Relaxed structures from a DFT study of interstitial H near the interface of HfO2/SiO2 on Si0.75Ge0.25(001) strained to Si

They can include metastable forms and reference structures, such as a clean host or a free molecule. Learned potentials proposed many of the starting structures, and made any amorphous part.

A periodic cell (Ge22H5Hf33O130Si100, net moment 1 μB), relaxed in r2SCAN:
290
Lattice="10.8885 0 0 0 10.8885 0 1.0626 -0.3853 38.1647" pbc="T T T"
O 2.801 2.836 0.071
O 8.265 8.206 0.105
Si 4.019 3.921 0.206
Si 9.444 9.327 0.176
Si 4.02 9.451 0.24
Si 1.564 1.807 0.323
Si 1.964 7.113 0.286
Si 7.172 7.039 0.378
Si 7.476 1.863 0.475
Si 9.11 3.638 0.458
Ge 2.795 0.118 1.519
Si 0.206 8.199 1.476
Si 8.49 0.117 1.614
Si 5.645 2.838 1.585
Si 3.046 5.573 1.623
Ge 5.544 8.247 1.585
Ge 10.917 2.824 1.74
Ge 8.271 5.454 1.709
Si 4.252 1.447 2.907
Si 9.764 6.863 2.933
Si 1.476 9.594 2.941
Ge 6.968 9.69 2.921
Ge 1.513 4.289 2.964
Si 6.875 4.166 3.107
Si 4.299 6.886 3.085
Si 9.727 1.37 3.152
Si 5.568 0.117 4.335
Ge 2.885 2.812 4.315
Ge 8.347 8.24 4.296
Si 2.867 8.278 4.338
Si 0.217 0.032 4.44
Si 8.302 2.791 4.398
Si 0.157 5.586 4.401
Si 5.612 5.553 4.484
Si 6.922 1.448 5.714
Si 4.206 4.185 5.738
Si 9.686 4.183 5.744
Si 1.515 6.937 5.719
Si 4.234 9.635 5.731
Si 9.677 9.601 5.721
Si 1.541 1.455 5.765
Si 6.997 6.925 5.784
Si 2.914 0.134 7.126
Ge 8.3 0.085 7.089
Ge 5.556 2.802 7.099
Si 11.049 2.822 7.118
Ge 2.853 5.559 7.113
Si 8.364 5.573 7.127
Ge 10.999 8.233 7.115
Si 5.604 8.285 7.123
Si 4.234 1.467 8.549
Si 9.668 1.469 8.466
Si 1.492 4.195 8.512
Ge 6.93 4.234 8.473
Si 4.251 6.909 8.486
Si 6.948 9.632 8.521
Ge 1.481 9.671 8.472
Si 9.675 6.89 8.567
Si 5.629 0.129 9.895
Si 10.966 0.112 9.853
Ge 8.295 2.822 9.865
Si 2.894 2.891 9.873
Si 11.055 5.542 9.919
Si 5.559 5.562 9.89
Ge 2.861 8.26 9.856
Si 8.297 8.275 9.895
Si 1.478 1.5 11.088
Si 9.65 4.199 11.226
Si 6.919 6.907 11.228
Si 4.253 9.641 11.174
Si 6.934 1.502 11.32
Si 4.245 4.227 11.335
Si 1.526 6.902 11.3
Si 9.63 9.649 11.285
Ge 2.87 0.178 12.432
Ge 11.005 2.773 12.52
Ge 8.28 5.555 12.626
Ge 5.532 8.251 12.614
Si 11.034 8.282 12.614
Si 8.282 0.146 12.674
Si 5.606 2.868 12.745
Si 2.942 5.647 12.721
Si 1.568 9.686 13.832
Ge 1.476 4.217 13.891
Si 9.701 1.425 14.018
Si 4.162 1.458 13.967
Si 9.67 6.941 13.976
Ge 6.725 9.807 13.998
Si 6.952 4.239 14.167
Si 4.247 7.005 14.224
O 8.693 7.893 14.93
Si 2.557 2.597 15.184
Si 10.811 5.348 15.232
Si 0.462 0.272 15.258
Si 8.663 3.056 15.313
Si 3.153 8.852 15.328
Si 4.89 10.576 15.315
Si 5.967 5.962 15.523
O 1.471 1.485 15.704
O 9.729 4.221 15.806
Si 7.63 7.614 16.154
H 0.674 5.957 16.35
O 3.145 3.265 16.545
H 6.926 8.861 16.525
O 8.215 2.213 16.646
H 5.305 0.094 16.688
O 11.083 10.354 16.668
O 2.316 8.693 16.77
O 5.275 5.484 16.949
O 8.528 7.259 17.462
Si 1.097 9.384 17.625
Si 2.743 3.242 18.11
O 6.643 3.58 18.12
Si 7.975 2.662 18.184
O 10.948 8.285 18.208
O 1.227 3.81 18.298
Si 5.44 4.638 18.308
O 10.359 5.766 18.411
Si 9.75 7.243 18.508
O 2.81 1.735 18.681
O 9.381 3.328 18.687
O 3.98 4.078 18.772
Si 10.693 4.284 18.939
O 1.783 10.196 18.854
O 7.533 1.423 19.109
O 5.985 5.563 19.523
Si 2.089 0.683 19.668
O 9.069 7.548 19.964
O 0.652 1.34 20.093
O 6.794 9.98 20.163
Si 7.631 0.478 20.413
O 10.882 4.449 20.524
O 9.235 0.218 20.602
O 2.969 0.462 21.004
Si 6.448 5.126 21.015
Si 10.482 0.997 21.246
O 7.902 4.473 21.249
Si 9.254 7.894 21.526
Hf 6.079 8.718 21.49
O 5.346 4.085 21.632
O 6.457 6.583 21.745
O 7.154 1.139 21.803
O 3.301 5.679 21.844
O 10.39 8.908 21.835
O 10.058 2.324 22.148
Hf 9.757 4.37 22.068
O 4.223 8.143 22.056
O 2.899 3.059 22.303
O 1.613 7.644 22.309
O 7.903 8.484 22.314
Si 3.933 4.281 22.364
O 9.408 6.497 22.389
O 11.177 0.229 22.497
Si 3.071 7.114 22.542
O 5.475 10.184 22.739
Hf 3.169 0.969 22.915
Hf 0.769 9.174 23.316
O 11.333 4.747 23.359
O 2.665 9.887 23.451
Hf 7.61 6.559 23.58
Hf 6.629 0.778 23.691
O 4.932 1.857 23.724
O 1.652 1.758 23.927
O 3.876 4.5 24.027
O 6.5 4.917 24.014
Hf 10.488 1.466 24.15
O 8.453 1.894 24.209
O 8.893 4.777 24.185
O 3.389 7.127 24.219
O 5.913 7.534 24.264
Hf 4.492 9.125 24.305
Hf 1.884 3.764 24.375
O 11.518 7.761 24.835
Hf 10.465 5.977 24.922
O 10.685 10.52 24.904
O 8.774 7.4 25.002
O 6.257 10.086 25.061
O 3.747 0.266 25.243
Hf 7.532 3.522 25.213
Hf 5.062 5.836 25.173
O 11.037 2.994 25.445
O 6.598 1.602 25.71
O 1.41 5.413 25.666
Hf 4.56 2.122 25.869
O 2.748 2.95 26.1
O 5.61 3.934 26.129
Hf 2.193 7.253 26.197
O 3.744 8.709 26.202
O 6.732 6.202 26.502
O 3.79 5.957 26.695
O 8.627 9.715 26.702
O 9.829 5.938 26.801
Hf 6.849 10.592 26.927
O 1.477 0.711 27.025
Hf 8.323 7.531 26.981
O 1.309 9.058 27.045
Hf 10.547 10.355 26.969
O 8.021 3.696 27.098
Hf 3.046 10.415 27.076
O 9.942 1.387 27.206
Hf 0.966 2.651 27.348
O 4.707 0.852 27.528
O 6.507 8.768 27.727
Hf 6.534 4.862 28.081
O 9.999 7.9 28.198
O 1.978 6.852 28.254
O 7.282 1.079 28.365
O 10.412 3.85 28.381
O 2.257 3.742 28.506
Hf 8.901 2.431 28.555
O 4.919 3.643 28.662
Hf 3.412 5.413 28.683
O 8.051 6.119 28.731
Hf 9.984 5.794 28.927
O 5.251 6.348 29.029
O 2.794 9.668 29.04
O 10.642 10.282 29.048
Hf 0.863 8.458 29.152
Hf 5.609 1.832 29.373
O 0.938 1.811 29.517
O 7.318 3.41 29.575
Hf 5.772 8.292 29.558
O 5.421 10.448 29.836
O 3.738 1.465 30.068
O 11.093 6.886 30.287
Hf 2.363 2.921 30.381
O 9.295 1.831 30.454
O 7.396 8.18 30.523
O 2.909 5.07 30.562
Hf 3.615 10.324 30.693
Hf 10.91 0.439 30.761
O 9.546 4.627 30.892
O 4.408 8.431 31.059
O 0.936 9.317 31.058
O 5.855 2.463 31.405
Hf 7.935 3.201 31.564
O 1.955 0.819 31.77
O 1.052 3.643 31.826
Si 10.577 4.466 32.116
Si 7.716 8.363 32.096
O 3.498 3.335 32.244
O 7.068 4.891 32.216
Hf 11.168 7.825 32.304
O 2.392 7.173 32.427
O 9.173 7.792 32.361
O 9.884 0.048 32.452
O 7.468 9.906 32.486
Hf 2.513 5.144 32.632
Si 4.835 2.563 32.676
O 7.805 1.662 32.792
O 11.234 5.771 32.791
O 6.494 7.549 32.897
O 3.216 9.802 32.871
Si 8.409 0.205 33.092
O 4.269 1.08 33.058
O 4.716 5.903 33.099
Hf 4.055 7.914 33.121
Si 2.754 0.441 33.16
O 9.733 3.559 33.206
Si 6.367 5.897 33.232
O 5.441 3.301 33.999
O 11.195 8.71 34.078
O 1.918 0.758 34.468
O 2.425 5.169 34.595
O 7.178 5.808 34.644
O 8.248 0.04 34.717
Si 9.956 3.419 34.868
O 3.408 7.582 34.977
O 11.486 2.87 35.191
O 8.761 2.496 35.407
O 9.625 4.902 35.404
O 9.247 7.461 35.376
O 3.47 2.535 35.468
Si 5.096 2.793 35.525
Si 10.743 8.136 35.508
Si 1.937 1.956 35.572
Si 8.478 6.052 35.598
Si 2.42 6.431 35.602
Si 7.78 1.227 35.708
O 6.168 1.555 35.668
O 11.803 6.973 35.879
O 10.793 9.228 36.741
O 5.424 3.807 36.761
O 1.829 1.286 37.041
O 2.821 5.872 37.078
O 7.856 5.999 37.096
O 8.097 0.78 37.217
H 5.724 9.64 37.192
H 10.68 3.688 37.309
O 3.959 7.973 37.94

A periodic cell (Ge22H5Hf33O130Si100, net moment 1 μB), relaxed in r2SCAN:
290
Lattice="10.8885 0 0 0 10.8885 0 1.0626 -0.3853 38.1647" pbc="T T T"
O 2.812 2.777 0.068
O 8.276 8.147 0.11
Si 4.022 3.869 0.215
Si 9.447 9.277 0.189
Si 4.028 9.393 0.243
Si 1.568 1.754 0.318
Si 1.966 7.059 0.287
Si 7.177 6.986 0.384
Si 7.476 1.807 0.475
Si 9.111 3.576 0.461
Ge 2.795 0.058 1.514
Si 0.209 8.14 1.48
Si 8.485 0.057 1.617
Si 5.646 2.777 1.588
Si 3.041 5.513 1.625
Ge 5.546 8.186 1.59
Ge 10.919 2.76 1.741
Ge 8.271 5.392 1.707
Si 4.256 1.38 2.906
Si 9.769 6.794 2.931
Si 1.482 9.528 2.941
Ge 6.972 9.621 2.926
Ge 1.516 4.22 2.966
Si 6.88 4.099 3.107
Si 4.302 6.819 3.085
Si 9.73 1.302 3.152
Si 5.57 0.044 4.334
Ge 2.887 2.74 4.314
Si 2.87 8.207 4.338
Ge 8.35 8.164 4.294
Si 0.218 -0.042 4.439
Si 8.305 2.72 4.398
Si 0.159 5.513 4.399
Si 5.612 5.48 4.482
Si 6.927 1.371 5.711
Si 4.209 4.109 5.736
Si 9.691 4.106 5.742
Si 1.519 6.86 5.715
Si 9.681 9.519 5.718
Si 4.241 9.559 5.729
Si 1.546 1.377 5.763
Si 7.002 6.845 5.781
Ge 8.303 0 7.084
Si 2.92 0.052 7.121
Ge 5.555 2.718 7.093
Si 11.053 2.74 7.114
Ge 2.854 5.48 7.111
Si 8.364 5.486 7.125
Ge 11 8.148 7.111
Si 5.611 8.204 7.119
Si 4.238 1.382 8.546
Si 9.681 1.373 8.457
Si 1.496 4.109 8.509
Ge 6.939 4.133 8.469
Si 4.261 6.825 8.479
Si 6.953 9.547 8.519
Ge 1.489 9.58 8.459
Si 9.677 6.801 8.562
Si 10.985 0.02 9.843
Ge 2.87 8.176 9.848
Si 5.63 0.041 9.891
Ge 8.299 2.71 9.858
Si 2.893 2.798 9.87
Si 11.05 5.444 9.914
Si 5.566 5.466 9.874
Si 8.308 8.191 9.891
Si 1.485 1.403 11.098
Si 9.647 4.082 11.215
Si 6.921 6.817 11.203
Si 4.242 9.568 11.172
Si 6.946 1.392 11.327
Si 4.255 4.127 11.319
Si 1.529 6.81 11.276
Si 9.654 9.565 11.277
Ge 2.881 0.104 12.469
Ge 10.988 2.65 12.529
Ge 8.277 5.446 12.589
Ge 5.519 8.161 12.57
Si 11.062 8.2 12.597
Si 8.299 0.032 12.686
Si 5.607 2.759 12.732
Si 2.924 5.53 12.686
Ge 1.479 4.086 13.872
Si 9.675 6.855 13.915
Si 1.587 9.587 13.86
Si 4.204 1.357 14.023
Ge 6.852 9.569 14.021
Si 9.712 1.3 14.071
Si 6.958 4.127 14.128
Si 4.215 6.905 14.156
Si 2.563 2.506 15.22
Si 10.822 5.269 15.18
Si 8.153 8.024 15.212
Si 0.499 0.145 15.325
Si 8.668 2.983 15.307
Si 3.241 8.773 15.301
Si 5.012 10.434 15.292
Si 5.903 5.842 15.422
O 1.516 1.36 15.766
O 9.75 4.144 15.774
O 7.098 6.897 15.806
H 0.687 5.908 16.281
O 3.058 3.307 16.547
H 5.375 -0.076 16.689
O 8.169 2.217 16.667
O 2.508 8.658 16.804
O 11.175 10.188 16.752
O 5.26 5.458 16.873
H 9.321 9.103 17.26
O 8.986 8.233 17.521
Si 1.357 9.37 17.71
Si 2.648 3.421 18.106
O 6.509 3.541 18.127
Si 7.903 2.716 18.183
O 1.117 3.992 18.247
O 10.126 5.932 18.233
Si 5.388 4.695 18.281
O 11.394 8.259 18.539
O 9.276 3.478 18.648
Si 9.967 7.492 18.601
O 3.873 4.296 18.737
O 2.78 1.965 18.77
Si 10.558 4.481 18.845
O 2.067 10.336 18.792
O 7.554 1.476 19.141
O 6.007 5.603 19.477
Si 2.159 0.801 19.681
O 9.194 7.617 20.029
O 0.65 1.302 20.052
O 6.795 10.033 20.179
Si 7.634 0.527 20.439
O 10.767 4.697 20.424
O 9.235 0.25 20.633
O 3.019 0.578 21.024
Si 6.433 5.184 20.989
Si 10.499 1.034 21.238
O 7.883 4.539 21.273
Hf 6.064 8.77 21.494
O 5.314 4.154 21.596
Si 9.268 7.961 21.595
O 6.435 6.638 21.723
O 7.154 1.193 21.823
O 3.268 5.748 21.842
Hf 9.76 4.439 22.037
O 10.349 9.015 21.951
O 10.092 2.4 22.094
O 4.208 8.203 22.051
O 2.885 3.127 22.318
O 1.594 7.723 22.318
O 7.881 8.517 22.329
Si 3.915 4.354 22.354
O 9.426 6.557 22.439
O 11.217 0.311 22.501
Si 3.051 7.183 22.544
O 5.476 10.236 22.753
Hf 3.186 1.036 22.941
O 11.33 4.784 23.341
Hf 0.784 9.253 23.363
O 2.685 9.953 23.461
Hf 7.593 6.592 23.572
Hf 6.632 0.823 23.707
O 4.941 1.917 23.747
O 1.666 1.816 23.951
O 3.874 4.573 24.017
O 6.49 4.955 24.011
Hf 10.498 1.536 24.138
O 8.462 1.945 24.196
O 8.888 4.815 24.174
O 3.374 7.192 24.221
O 5.904 7.574 24.26
Hf 4.494 9.176 24.319
Hf 1.891 3.824 24.376
Hf 10.454 6.028 24.904
O 11.507 7.821 24.854
O 10.694 10.597 24.909
O 8.753 7.433 25
O 6.267 10.123 25.071
Hf 7.535 3.566 25.208
Hf 5.059 5.881 25.176
O 3.763 0.31 25.265
O 11.039 3.048 25.447
O 1.404 5.468 25.65
O 6.612 1.642 25.719
Hf 4.569 2.164 25.898
O 2.759 3.004 26.1
O 5.614 3.977 26.127
Hf 2.188 7.297 26.201
O 3.748 8.749 26.216
O 6.73 6.237 26.504
O 3.781 5.993 26.692
O 8.642 9.749 26.704
O 9.83 5.976 26.789
Hf 6.862 -0.267 26.937
O 1.492 0.753 27.031
Hf 8.325 7.561 26.981
Hf 10.557 10.402 26.972
O 8.025 3.729 27.097
O 1.313 9.1 27.055
Hf 3.055 10.451 27.096
O 9.953 1.43 27.213
Hf 0.969 2.69 27.345
O 4.723 0.88 27.543
O 6.522 8.797 27.732
Hf 6.536 4.889 28.077
O 9.999 7.922 28.209
O 1.978 6.884 28.257
O 7.296 1.108 28.372
O 10.418 3.886 28.38
O 2.26 3.77 28.505
Hf 8.907 2.469 28.561
O 4.923 3.659 28.649
Hf 3.409 5.443 28.68
O 8.052 6.143 28.727
Hf 9.985 5.825 28.926
O 5.25 6.369 29.024
O 10.644 10.312 29.047
O 2.795 9.697 29.056
Hf 0.858 8.485 29.159
Hf 5.619 1.859 29.377
O 0.939 1.84 29.518
O 7.318 3.437 29.579
Hf 5.778 8.309 29.56
O 5.435 10.465 29.839
O 3.747 1.485 30.068
O 11.096 6.904 30.29
Hf 2.37 2.941 30.377
O 9.299 1.858 30.456
O 7.397 8.174 30.529
O 2.921 5.088 30.56
Hf 3.635 10.345 30.701
Hf 10.914 0.463 30.763
O 9.545 4.647 30.895
O 4.418 8.447 31.063
O 0.918 9.335 31.064
O 5.858 2.483 31.408
Hf 7.938 3.218 31.569
O 1.957 0.831 31.765
O 1.056 3.662 31.819
Si 10.578 4.479 32.116
Si 7.715 8.371 32.1
O 3.498 3.348 32.244
O 7.069 4.906 32.217
Hf 11.165 7.838 32.31
O 9.884 0.065 32.447
O 2.392 7.187 32.427
O 9.172 7.804 32.369
O 7.466 9.919 32.467
Hf 2.513 5.158 32.627
Si 4.835 2.574 32.677
O 7.802 1.672 32.791
O 11.233 5.783 32.795
O 6.496 7.562 32.91
O 3.216 9.81 32.87
O 4.269 1.086 33.045
Si 8.407 0.214 33.082
O 4.717 5.914 33.096
Hf 4.053 7.923 33.128
Si 2.753 0.449 33.156
O 9.738 3.561 33.203
Si 6.366 5.909 33.236
O 5.439 3.302 34.005
O 11.192 8.708 34.09
O 1.914 0.755 34.463
O 2.429 5.16 34.587
O 7.175 5.806 34.647
O 8.247 0.031 34.704
Si 9.959 3.409 34.867
O 3.408 7.572 34.981
O 11.489 2.863 35.192
O 8.766 2.481 35.404
O 9.625 4.89 35.405
O 9.247 7.446 35.382
O 3.471 2.523 35.469
Si 5.097 2.779 35.528
Si 10.743 8.12 35.515
Si 1.937 1.946 35.574
Si 8.477 6.037 35.601
Si 2.422 6.415 35.602
Si 7.782 1.213 35.703
O 6.17 1.541 35.66
O 11.804 6.955 35.876
O 5.426 3.779 36.773
O 10.793 9.199 36.758
O 1.83 1.26 37.035
O 2.816 5.834 37.07
O 7.852 5.965 37.097
O 8.099 0.747 37.206
H 5.735 9.578 37.196
H 10.676 3.623 37.309
O 3.968 7.913 37.944

A periodic cell (Ge22H5Hf33O130Si100, charge -1), relaxed in r2SCAN:
290
Lattice="10.8885 0 0 0 10.8885 0 1.0626 -0.3853 38.1647" pbc="T T T"
O 2.837 2.78 0.063
O 8.305 8.15 0.108
Si 4.043 3.876 0.225
Si 9.471 9.285 0.199
Si 1.59 1.763 0.329
Si 1.992 7.071 0.296
Si 4.06 9.403 0.275
Si 7.2 6.997 0.4
Si 7.496 1.816 0.49
Si 9.134 3.587 0.481
Ge 2.821 0.07 1.539
Si 0.237 8.152 1.497
Si 8.508 0.065 1.633
Si 5.669 2.788 1.608
Si 3.063 5.52 1.638
Ge 5.581 8.198 1.623
Ge 8.297 5.406 1.73
Ge 0.061 2.773 1.758
Si 4.285 1.39 2.937
Ge 1.549 4.227 2.996
Si 9.8 6.807 2.961
Si 1.511 9.537 2.967
Ge 7.011 9.63 2.967
Si 6.908 4.108 3.131
Si 4.329 6.824 3.106
Si 9.759 1.313 3.168
Ge 8.394 8.177 4.346
Si 5.604 0.058 4.372
Si 8.337 2.73 4.424
Ge 2.921 2.75 4.355
Si 0.193 5.524 4.433
Si 2.904 8.215 4.367
Si 0.248 -0.027 4.462
Si 5.642 5.49 4.509
Si 1.575 1.382 5.8
Si 6.965 1.387 5.751
Si 4.247 4.123 5.778
Si 9.723 4.114 5.778
Si 7.031 6.848 5.821
Si 1.557 6.872 5.753
Si 9.729 9.543 5.769
Si 4.275 9.565 5.768
Ge 8.341 0.021 7.136
Ge 5.599 2.738 7.139
Si 2.952 0.059 7.164
Si 11.083 2.746 7.156
Ge 2.895 5.495 7.157
Si 8.398 5.493 7.169
Si 5.647 8.212 7.165
Ge 11.06 8.175 7.161
Si 9.72 1.388 8.528
Si 1.531 4.116 8.543
Ge 6.983 4.141 8.537
Si 4.305 6.834 8.54
Ge 1.557 9.585 8.546
Si 4.279 1.391 8.58
Si 9.712 6.833 8.587
Si 6.994 9.556 8.566
Si 5.666 0.048 9.933
Si 11.021 0.021 9.914
Ge 8.334 2.719 9.947
Si 2.935 2.805 9.902
Si 5.619 5.488 9.947
Si 11.085 5.477 9.924
Si 8.353 8.209 9.946
Ge 2.952 8.183 9.952
Si 1.538 1.413 11.138
Si 9.684 4.157 11.248
Si 1.552 6.811 11.323
Si 6.97 6.855 11.289
Si 4.347 9.578 11.288
Si 6.973 1.361 11.399
Si 4.294 4.13 11.361
Si 9.684 9.566 11.366
Ge 2.909 0.082 12.521
Ge 11.03 2.719 12.502
Si 2.967 5.545 12.718
Ge 8.322 5.493 12.686
Si 11.101 8.188 12.676
Si 8.33 0.026 12.799
Si 5.624 2.742 12.778
Ge 5.676 8.224 12.752
Ge 1.551 4.068 13.885
Si 1.591 9.605 13.922
Si 9.795 1.375 14.017
Si 4.229 1.324 14.068
Si 9.735 6.869 14.064
Si 6.972 4.121 14.159
Si 4.237 6.936 14.192
Ge 7.039 9.556 14.352
Si 2.498 2.387 15.214
Si 10.904 5.223 15.215
H 9.972 9.821 15.24
Si 8.717 2.98 15.284
Si 11.164 -0.025 15.371
Si 5.865 5.798 15.445
Si 3.242 8.784 15.365
Si 5.037 10.429 15.386
O 1.396 1.299 15.642
Si 8.289 7.884 15.623
O 9.797 4.127 15.805
O 7.079 6.797 15.898
H 0.785 5.831 16.324
O 3.005 3.189 16.549
O 8.19 2.19 16.63
H 5.273 -0.015 16.793
O 5.142 5.393 16.862
O 2.53 8.628 16.872
O 11.357 10.385 16.982
O 8.942 8.055 17.139
Si 1.368 9.34 17.785
Si 7.88 2.688 18.13
Si 2.592 3.288 18.096
O 6.491 3.517 18.055
Si 5.317 4.609 18.249
O 10.061 5.878 18.177
O 1.079 3.906 18.255
Si 9.841 7.476 18.358
O 11.287 8.192 18.425
O 2.702 1.817 18.746
O 9.236 3.435 18.662
O 3.834 4.14 18.745
Si 10.519 4.449 18.798
O 2.103 10.114 19.025
O 7.486 1.466 19.1
O 5.923 5.529 19.451
Si 2.125 0.684 19.721
O 9.043 7.712 19.796
O 0.609 1.192 20.067
O 6.683 10.057 20.143
Si 7.548 0.536 20.401
O 10.736 4.693 20.381
O 9.137 0.234 20.626
Si 6.376 5.155 20.956
O 2.988 0.595 21.087
Si 10.417 0.996 21.218
O 7.826 4.516 21.256
Si 9.214 7.961 21.383
Hf 6.01 8.775 21.45
O 5.282 4.124 21.611
O 6.368 6.629 21.665
O 7.075 1.208 21.791
O 3.264 5.744 21.834
O 10.361 8.937 21.784
Hf 9.724 4.435 21.974
O 10.054 2.387 22.06
O 4.159 8.221 22.073
O 9.34 6.553 22.247
O 7.857 8.528 22.202
O 1.557 7.681 22.321
O 2.838 3.139 22.363
Si 3.891 4.349 22.367
O 11.066 0.26 22.515
Si 3.021 7.17 22.539
O 5.432 10.244 22.734
Hf 3.15 1.027 22.984
O 11.289 4.794 23.311
Hf 0.703 9.219 23.297
Hf 7.584 6.603 23.473
O 2.598 9.937 23.47
Hf 6.587 0.839 23.678
O 4.916 1.948 23.748
O 1.585 1.803 23.921
O 3.846 4.587 24.026
O 6.47 4.984 23.988
Hf 10.438 1.526 24.115
O 8.859 4.843 24.118
O 8.41 1.969 24.16
O 3.35 7.187 24.216
O 5.89 7.588 24.208
Hf 1.846 3.817 24.34
Hf 4.458 9.167 24.273
O 11.461 7.814 24.83
Hf 10.428 6.017 24.885
O 8.722 7.428 24.94
O 10.632 10.589 24.902
O 6.221 10.137 25.052
O 3.719 0.338 25.224
Hf 7.51 3.59 25.174
Hf 5.046 5.909 25.151
O 10.994 3.062 25.428
O 1.378 5.469 25.63
O 6.589 1.656 25.708
Hf 4.551 2.189 25.886
O 2.722 2.997 26.068
O 5.596 3.999 26.106
Hf 2.16 7.305 26.168
O 3.72 8.762 26.184
O 6.698 6.261 26.495
O 3.761 6.009 26.673
O 8.604 9.751 26.681
O 9.786 5.981 26.764
Hf 6.823 -0.254 26.911
Hf 8.299 7.569 26.933
Hf 10.523 10.402 26.95
O 1.456 0.759 27.012
O 1.286 9.107 27.029
O 8 3.744 27.07
Hf 3.025 10.461 27.056
O 9.923 1.434 27.199
Hf 0.94 2.699 27.314
O 4.697 0.877 27.516
O 6.487 8.81 27.716
Hf 6.511 4.9 28.055
O 1.946 6.89 28.232
O 9.979 7.933 28.172
O 7.268 1.118 28.354
O 10.392 3.9 28.362
Hf 8.878 2.482 28.537
O 2.238 3.779 28.48
O 4.903 3.656 28.621
Hf 3.38 5.457 28.653
O 8.027 6.158 28.709
Hf 9.958 5.843 28.903
O 5.225 6.376 29.012
O 2.776 9.707 29.023
O 10.619 10.319 29.037
Hf 0.837 8.498 29.135
Hf 5.598 1.863 29.365
O 0.923 1.853 29.508
Hf 5.761 8.318 29.543
O 7.298 3.454 29.564
O 5.409 10.477 29.829
O 3.725 1.495 30.053
O 11.067 6.926 30.271
O 9.279 1.869 30.434
Hf 2.355 2.957 30.358
O 2.901 5.101 30.54
O 7.379 8.196 30.52
Hf 10.898 0.477 30.743
Hf 3.602 10.351 30.678
O 9.535 4.655 30.889
O 4.397 8.457 31.044
O 0.924 9.349 31.045
O 5.847 2.494 31.397
Hf 7.927 3.232 31.552
O 1.945 0.844 31.759
O 1.049 3.675 31.809
Si 10.57 4.492 32.109
Si 7.706 8.392 32.089
O 3.496 3.367 32.228
O 7.067 4.919 32.22
Hf 11.16 7.857 32.298
O 9.877 0.079 32.434
O 2.386 7.2 32.415
O 9.167 7.829 32.353
O 7.458 9.939 32.465
Hf 2.506 5.171 32.616
Si 4.828 2.591 32.672
O 7.8 1.691 32.78
O 11.228 5.801 32.776
O 6.493 7.579 32.903
O 3.209 9.826 32.858
O 4.259 1.106 33.041
Si 8.402 0.233 33.078
Si 2.745 0.465 33.148
O 4.717 5.931 33.09
Hf 4.047 7.939 33.115
O 9.743 3.576 33.204
Si 6.367 5.925 33.237
O 5.436 3.315 34
O 11.188 8.717 34.083
O 1.917 0.771 34.461
O 2.432 5.181 34.576
O 7.177 5.828 34.649
O 8.251 0.053 34.7
Si 9.966 3.425 34.869
O 3.407 7.593 34.968
O 11.495 2.877 35.195
O 8.772 2.497 35.4
O 9.627 4.907 35.404
O 9.249 7.462 35.381
O 3.476 2.539 35.467
Si 5.103 2.793 35.53
Si 10.747 8.133 35.516
Si 1.945 1.957 35.581
Si 8.479 6.054 35.609
Si 2.428 6.433 35.599
Si 7.791 1.23 35.709
O 6.179 1.556 35.655
O 11.808 6.964 35.865
O 5.439 3.79 36.775
O 10.809 9.208 36.76
O 1.848 1.27 37.041
O 2.833 5.862 37.066
O 7.864 5.981 37.107
O 8.114 0.769 37.211
H 5.771 9.589 37.228
H 10.686 3.631 37.322
O 4.009 7.918 37.958
